Calculated properties

| Compound | Symmetry | System | observed | Method | Result |
|---|---|---|---|---|---|
| cubic AgCu₄Sn | F4̄3m, cubic | Sb substitutional on Sn, site fraction 1/4 | - | DFT (r2SCAN) | cell parameter a 6.988 angstrom; average distance from the dopant site to its 16 nearest neighbors 2.943 angstrom; change in cell volume per atom 0.434 % |
| orthorhombic InAlPSb | P222₁, orthorhombic | As substitutional on Sb, As doping level: 12.5% | - | hybrid DFT (HSE06) | cell parameter a 5.987 angstrom; b 5.991 angstrom; c 5.972 angstrom; average distance from the dopant site to its 4 nearest neighbors 2.554 angstrom; change in cell volume per atom -1.459 % |
| ZnGeO3 | Pnma | As substituting for Zn, 1 in 8 | - | DFT (r2SCAN) | cell parameter a 5.169 angstrom; b 7.367 angstrom; c 5.026 angstrom; average distance from the dopant site to its 4 nearest neighbors 2.069 angstrom; change in cell volume per atom 3.289 % |
| hexagonal TmH₃ | P6₃/mmc, hexagonal | - | a = 3.599, c = 6.489 Å (LaF3 type (tysonite)); TmH3 (hexagonal, P-3c1): density = 7.84 g/cm³ | DFT (PBEsol) | cell parameter a 3.561 angstrom; c 6.408 angstrom; mass per unit volume 8.115 g/cm³; mean nearest-neighbour distance 2.039 angstrom; shortest interatomic distance d_min 2.022 angstrom |